Simulation summary

1. single Bi adatom on the Mg(0001) surface: r2SCAN+rVV10 nearest-neighbor Mg distance at the saddle point of the minimum-barrier hop 2.84 Å, height above the topmost atom of the clean surface at the saddle point of the lowest-barrier hop 2.06 Å, abs(ms) of the adatom from Hirshfeld partitioning, saddle point of the lowest-barrier hop 0.00 Bohr magnetons